Computed values

orthorhombic Co3MnTi2 [Cmmm] by DFT-r2SCAN => plasma frequency 3.66 eV, rms Fermi velocity 4.64 ×10⁵ m/s, resistivity times mean free path 17.7 ×10⁻¹⁶ Ω m², lowest plasma frequency 3.28 eV, highest plasma frequency 4.24 eV, resistivity times mean free path along best axis 13.3 ×10⁻¹⁶ Ω m²